DFT results

Calculations on magnesium and hafnium co-doped AlN, hexagonal BN-like polymorph with planarity enforced, 8.33% and 8.33% of cation sites respectively (clamped to the wurtzite phase's (0001) plane at 0% biaxial strain, one quasi-random Al40Mg4Hf4N48 cell) with DFT (LDA) (remark: not checked against measurements) yield an energy above the wurtzite film of 292.3 meV per formula unit. Calculations on layered hexagonal (held flat) GaN with Lu on 33.3% of the cation sites (clamped to the wurtzite phase's (0001) plane at +2% biaxial strain, one quasi-random Ga32Lu16N48 cell) with HSE06 on r2SCAN+rVV10 geometries (remark: not checked against measurements) yield an energy above the wurtzite film of 271.0 meV per formula unit.